First-principles data

CaYNi2Si4 (Amm2) by DFT (r2SCAN) → electric field gradient (EFG) V_zz at calcium nuclei 1.43 ×10²¹ V/m², η_Q(Ca) 0.32, magnitude of the Ca quadrupole coupling constant 1.41 MHz, highest pure quadrupole resonance frequency of calcium 0.300 MHz, electric field gradient (EFG) V_zz at yttrium nuclei 4.33 ×10²¹ V/m², η_Q(Y) 0.45